Calculated properties

oxygen on the (111) face of platinum after a 10-langmuir dose of O$_2$ at 450 K by PET-MAD (a learned potential) -> differential adsorption energy ΔE$_{diff}$ of the last O adatoms -0.794 eV, mean ΔE$_{ads}$ per adsorbed O atom -1.65 eV
oxygen on the (0001) face of rhenium after a 10-langmuir dose of O$_2$ at 450 K by PET-MAD (a learned potential) -> differential adsorption energy ΔE$_{diff}$ of the last O adatoms -4.19 eV, mean ΔE$_{ads}$ per adsorbed O atom -4.57 eV
oxygen on Pt_ML/Ru(0001) exposed to 3 L O$_2$ at 350 K by PET-MAD (a learned potential) -> differential adsorption energy ΔE$_{diff}$ of the last O adatoms -0.785 eV, mean ΔE$_{ads}$ per adsorbed O atom -1.24 eV
oxygen on Nb(110), after 300 L of O2 at 200 K by PET-MAD (a learned potential) -> differential adsorption energy ΔE$_{diff}$ of the last O adatoms -4.93 eV, mean ΔE$_{ads}$ per adsorbed O atom -5.49 eV
oxygen on Ir(111), after 1000 L of O2 at 400 K by PET-MAD (a learned potential) -> differential adsorption energy ΔE$_{diff}$ of the last O adatoms -2.13 eV, mean ΔE$_{ads}$ per adsorbed O atom -2.43 eV
oxygen on the (0001) face of cobalt after a 10-langmuir dose of O$_2$ at 300 K by r2SCAN (VASP) -> differential adsorption energy ΔE$_{diff}$ of the last O adatoms -2.75 eV, mean ΔE$_{ads}$ per adsorbed O atom -2.77 eV
oxygen on a monolayer of Pt on Ir(111), after 100 L of O2 at 300 K by the mean of r2SCAN and BEEF-vdW -> differential adsorption energy ΔE$_{diff}$ of the last O adatoms -0.636 eV, mean ΔE$_{ads}$ per adsorbed O atom -0.567 eV
oxygen on the (110) face of vanadium after a 300-langmuir dose of O$_2$ at 250 K by the mean of r2SCAN and BEEF-vdW (remark: a bulk oxide is more stable) -> differential adsorption energy ΔE$_{diff}$ of the last O adatoms -2.47 eV, mean ΔE$_{ads}$ per adsorbed O atom -4.30 eV